Computed values

According to GGA-PBEsol, TiNbPd4 [C2/m] (using the TiVPd4 cell parameters) has a bulk modulus of 258 GPa.
According to SevenNet-l3i5 (machine-learned potential), TaTiMn [Imma] has a bulk modulus of 199 GPa.
According to PET-OMat-S (machine-learned potential), LaMnSb2 [P4/nmm] has a bulk modulus of 47 GPa.
According to PET-MAD-S 1.6 (machine-learned potential), Nb4Ru5Cu [C2/m] has a bulk modulus of 203 GPa.